r2SCAN meta-GGA run on Ag₃Zn [#139] finished: ΔE_f = -0.01 eV atom⁻¹